{"formula": "a 2-atom Bi cluster on monolayer WSe2", "case": "unreacted with the surface", "xc": "rev-vdW-DF2", "remark": "the same calculation in r2SCAN+rVV10 missed its lab check", "energy of the heaped or upright form less the flat-lying form [eV]": 0.11}